rhombohedral HfZr2S6 [R-3, #148], Sn on the Hf site (SnHf), 1-in-4 replacement; r²SCAN+D3(BJ); substitution energy E_sub 4.46 eV
chalcopyrite ZnSiSb2, As on the Sb site (AsSb), 1-in-32 replacement; r²SCAN; substitution energy E_sub -0.32 eV
trigonal NbW3Se7Te [P3m1, #156], I on the Se site (ISe) (site 4 of 7), 1-in-21 replacement; HSE06+D3(BJ) (remark: doubtful: it includes the strain energy of another functional's geometry); substitution energy E_sub 0.03 eV
triclinic Cr2TiNbN4 [P1, #1], Cl on the N site (ClN) (site 5 of 8), 1-in-16 replacement; GGA-PBEsol (remark: doubtful); substitution energy E_sub 3.08 eV
triclinic Cd2ZnTe3 [P1, #1], Se on the Te site (SeTe) (site 6 of 6), 1-in-12 replacement; N12 (remark: doubtful: it includes the strain energy of another functional's geometry); substitution energy E_sub -0.29 eV
cubic Pt7Cu [Fm-3m, #225], Sb on the Pt site (SbPt) (next to 2 Cu and 10 Pt), 1-in-28 replacement; HSE (remark: doubtful); substitution energy E_sub -1.24 eV
monoclinic ordered Ge0.8125Si0.1875 [Cm, #8], Mn on the Si site (MnSi) (site 2 of 3), 1-in-12 replacement; DFT-LDA (remark: doubtful: it includes the strain energy of another functional's geometry); substitution energy E_sub 2.13 eV
L10 AuCu [P4/mmm], Mo substituting for Au, 1 in 16; DFT-LDA (remark: doubtful: it includes the strain energy of another functional's geometry); substitution energy E_sub 1.63 eV
rhombohedral ordered AlAs0.5Sb0.5 [R-3m, #166], Bi on the Sb site (BiSb), 1-in-13 replacement; AM05 (remark: doubtful: it includes the strain energy of another functional's geometry); substitution energy E_sub 0.31 eV
Ga3AlNAs3 [Pmm2], Cd substituting for Ga (site 3 of 3), 1 in 12; rVV10 (remark: doubtful: it includes the strain energy of another functional's geometry); substitution energy E_sub 0.55 eV
HfNi2Si2 [I4/mmm], Ca substituting for Hf, 1 in 5; SevenNet-l3i5 (machine-learned potential); substitution energy E_sub 0.54 eV
CaNi4B [P6/mmm], C substituting for B, 1 in 6; r²SCAN; substitution energy E_sub 0.84 eV
rhombohedral BaBiO3, Re on the Bi site (ReBi) (site 1 of 2), 1-in-6 replacement; PET-OMat-S (machine-learned potential); substitution energy E_sub -3.64 eV
InTe [Fm-3m], Al substituting for In, 1 in 16; r²SCAN+SOC (remark: doubtful: it includes the strain energy of another functional's geometry); substitution energy E_sub 0.38 eV
tetragonal SrCu2O2 [I4_1/amd, #141], Se on the O site (SeO), 1-in-20 replacement; SevenNet-l3i5 (machine-learned potential); substitution energy E_sub 2.50 eV
VO2(R), Ge on the O site (Ge_O), 1-in-16 replacement; r²SCAN+rVV10; substitution energy E_sub 3.57 eV
orthorhombic TiAl [Pmma, #51], Zr on the Ti site (ZrTi) (next to 6 Al and 6 Ti), 1-in-16 replacement; PET-MAD-S 1.6 (machine-learned potential); substitution energy E_sub 0.30 eV
hexagonal Mg3Au [P6_3cm, #185], In on the Au site (InAu), 1-in-6 replacement; HSE; substitution energy E_sub 1.28 eV
rhombohedral Fe3Te8 [R-3, #148], Cr on the Fe site (CrFe), 1-in-9 replacement; MACE-MPA-0 (machine-learned potential); substitution energy E_sub 0.26 eV
InGa3Se3S [R3m], Cd substituting for Ga (next to 1 Ga and 3 S), 1 in 12; N12 (remark: doubtful: it includes the strain energy of another functional's geometry); substitution energy E_sub 0.96 eV
monoclinic In5AlP6 [C2, #5], Sn on the P site (SnP) (site 3 of 3), 1-in-18 replacement; HSE (remark: doubtful: it includes the strain energy of another functional's geometry); substitution energy E_sub 2.45 eV
trigonal NbVC [P3m1, #156], S on the C site (S_C) (next to 6 V), 1-in-12 replacement; SOGGA11 (remark: doubtful: it includes the strain energy of another functional's geometry); substitution energy E_sub 0.34 eV
Ruddlesden-Popper Ba2ZrO4 [I4/mmm, #139], Cs on the Ba site (CsBa), 1-in-10 replacement; MACE-MPA-0 (machine-learned potential); substitution energy E_sub 3.22 eV
orthorhombic Sb2S3, Pb on the Sb site (PbSb) (3-fold site), 1-in-16 replacement; DFT-LDA (remark: doubtful: it includes the strain energy of another functional's geometry); substitution energy E_sub 0.29 eV